harmonic transition-state theory on rev-vdW-DF2 gives SiH2I2* → SiHI2* + H* on Cl-precovered Co/Si-terminated CoSi(100) (8.5 Cl/nm²) (slab area 1.17 × 10⁻¹⁴ cm² per cell) (remark: this method missed its lab check on clean surfaces' barriers; the surface itself rearranges; it may split as it lands; the layer rearranges into a higher form than its reference, and a lower one may exist) a log10 kf(200 °C) in s⁻¹ of -5.2, a log10 kf(300 °C) in s⁻¹ of -2.1 and a log10 kf(400 °C) in s⁻¹ of 0.1.
r2SCAN meta-GGA gives vanadium hopping between interstitial positions in MoP (molybdenum monophosphide) (P-6m2, no. 187) a Bader charge on V at the saddle point of 0.94 e, a transition-state vanadium magnetic moment of 0 μ_B, a relaxation volume ΔV_rel at the transition state of 19.2 Å3, a d_min(V-Mo) at the TS of 2.23 Å and a d_min(V-P) at the TS of 2.47 Å.
DD-RSH-CAM gives sodium replacing bismuth (NaBi) in paraguanajuatite (dibismuth triselenide) (remark: this method missed its lab check) a highest thermodynamically stable charge state of 0.00 e and a lowest stable defect charge state of -2 e.
r²SCAN with HSE06 band edges + a polaron self-interaction correction predicts that strontium replacing zirconium (SrZr) in ordered Hf0.5Zr0.5O2 (P-1, no. 2) (alloy with an ordered atomic arrangement) (remark: a charge may not be stable; such peaks were too low in GaN) has a free-to-bound emission peak (radiative electron capture, initial q = -1) of 2.68 eV.